[r2SCAN+rVV10] 16-formula-unit cell of α-PbO2-phase TiO2 containing 2 Y and 1 W in place of Ti atoms, lowest in energy of the arrangements tried, cell shape and volume relaxed, space group P1 (remark: not checked against measurements; the α-PbO2-type cell is partly reconstructed; the α-PbO2-type cell's phonons weren't tested): average bond length dav of Y = 2.256 Å, effective coordination number (ECN) of yttrium = 6.4, average bond length dav of Ti = 1.938 Å, effective coordination number (ECN) of titanium = 5.3, average bond length dav of W = 1.873 Å, effective coordination number (ECN) of tungsten = 5.1